Task: estimate the rVV10 result for neutral antisite sulfur on the selenium sublattice (site 1 of 4) in ZrSSe (P3m1) (relative to the pure elements, supercell of 36 atoms).
Answer: formation energy -0.57 eV

Q: What does HSE06 give for neutral antisite gallium on the rhodium sublattice in Rh$_{2}$Ga$_{5}$ intermetallic (P$\bar{1}$) (28-atom host supercell, Rh-rich regime) (remark: doubtful: it includes the strain energy of another functional's geometry)?
A: The formation energy is 4.30 eV.

Task: estimate the PBEsol result for a neutral Cu-on-Ni antisite in NiCu2In (P4/mmm) (32-atom cell, from the pure elements).
Answer: formation energy 0.28 eV

Q: What does PET-OMAD-S (machine-learned potential) give for neutral antisite tin on the titanium sublattice in a sheet of zirconium titanium tin sulfide ZrTiSnS$_{6}$ (relative to the pure elements, supercell of 36 atoms) (remark: doubtful)?
A: The formation energy is 2.65 eV.

Task: estimate the PET-OMAD-S (machine-learned potential) result for a neutral nitrogen-site vacancy (site 1 of 3) in Hf$_{6}$CN$_{5}$ (R$\bar{3}$) (relative to the pure elements, supercell of 48 atoms).
Answer: formation energy 3.41 eV

Q: What does LDA give for a neutral antimony-site vacancy (site 1 of 4) in Ga$_{3}$Al$_{4}$P$_{3}$Sb$_{4}$ (Cm) (relative to the pure elements, supercell of 42 atoms) (remark: doubtful: it includes the strain energy of another functional's geometry)?
A: The formation energy is 3.31 eV.

Q: What does HSE06 give for a neutral strontium-site vacancy in strontium ruthenium gallium nitride Sr$_{2}$RuGaN (P4/mmm) (relative to the pure elements, supercell of 30 atoms) (remark: doubtful: it includes the strain energy of another functional's geometry)?
A: The formation energy is 0.55 eV.

Q: What does vdW-DF2 give for a neutral zirconium-site vacancy in zirconium platinum germanide Zr$_{2}$PtGe$_{2}$ (P4/mbm) (relative to the pure elements, supercell of 30 atoms) (remark: doubtful: it includes the strain energy of another functional's geometry)?
A: The formation energy is 0.33 eV.

Q: What does LDA give for a neutral bromine-site vacancy in a sheet of yttrium bromide YBr$_{3}$ (32-atom host supercell, Br-rich regime) (remark: doubtful: it includes the strain energy of another functional's geometry)?
A: The formation energy is 4.53 eV.

Q: What does r2SCAN give for neutral antisite arsenic on the rhodium sublattice in zirconium rhodium arsenide ZrRhAs (F$\bar{4}$3m) (relative to the pure elements, supercell of 24 atoms) (remark: doubtful: it includes the strain energy of another functional's geometry)?
A: The formation energy is 4.74 eV.

Task: estimate the r2SCAN result for a neutral Te vacancy (next to 3 Hg and 1 Zn) in HgZn3STe3 (P3m1) (32-atom cell, from the pure elements).
Answer: formation energy 1.04 eV

Task: estimate the SevenNet-0 (machine-learned potential) result for a neutral aluminum-site vacancy (site 1 of 5) in Al$_{5}$PAs$_{2}$Sb$_{2}$ (R3m) (relative to the pure elements, supercell of 40 atoms).
Answer: formation energy 1.74 eV

Task: estimate the r2SCAN result for a neutral nickel-site vacancy in Fe$_{7}$Ni intermetallic (I4/mmm) (32-atom host supercell, Fe-rich regime).
Answer: formation energy 2.11 eV

Task: estimate the TM result for a neutral Al vacancy (6-fold site) in Co2AgCu2Al5 (Cm) (30-atom cell, from the pure elements) (remark: doubtful: it includes the strain energy of another functional's geometry).
Answer: formation energy 2.85 eV

Task: estimate the PBEsol result for a neutral selenium-site vacancy (site 2 of 3) in a sheet of ordered HfS$_{0.5}$Se$_{1.5}$ (relative to the pure elements, supercell of 36 atoms) (remark: doubtful).
Answer: formation energy 2.94 eV

Q: What does PBEsol give for a neutral Au vacancy in Nb2Ru2Au (P4/mbm) (30-atom cell, from the pure elements)?
A: The formation energy is 2.51 eV.